DFT results

[DFT (PBE)] B4As2BiSb (P-42m): energy of mixing from B2AsSb and B2AsBi in the P-4m2 structure = 3.662 meV/atom